crystal  system  method  remark  formation energy of the initial state from the neutral dangling bond and gas-phase HF [eV]  transition-state energy, ETS, with the bare neutral dangling bond and HF in the gas phase as the energy zero [eV]  final-state energy relative to the isolated neutral dangling bond and gas-phase HF [eV]
interfacial Ge dangling bond (Si₂Ge back-bonds) at SiO2 on unstrained Si0.5Ge0.5(001)  0.5 Å into the Si0.5Ge0.5 from interface 2, total charge 0, reaction: Ge• + HF → Ge-F + H  r2SCAN+rVV10  one path at one site in one model; the released atom ends up bonded, not free; not checked against measurements  -0.31  0.78  -0.43
Si dangling bond back-bonded to three Si atoms near the HfSiO4/Si(001) interface  0.5 Å into the Si from interface 2, the lower (001) face of Si against HfSiO4, total charge 0, reaction: Si• + HF → Si-F + H  RPBE  one path at one site in one model; the released atom ends up bonded, not free; not checked against measurements  0.13  1.27  -0.19